Task: estimate the r2SCAN+rVV10 result for a neutral Bi atom on Si's site in H-covered Si(001)-2×1 (2.36 nm² cell).
Answer: Hirshfeld charge of the Bi atom (in the second atomic layer) 0.13 e, Hirshfeld charge of the Bi atom (in the third atomic layer (between the dimer rows)) 0.15 e, Hirshfeld charge of the Bi atom (in the third atomic layer (under a dimer row)) 0.15 e, Hirshfeld charge of the Bi atom (in the fourth atomic layer (between the dimer rows)) 0.15 e, Hirshfeld charge of the Bi atom (in the fourth atomic layer (under a dimer row)) 0.14 e and Hirshfeld charge of the Bi atom (in the sixth atomic layer) 0.14 e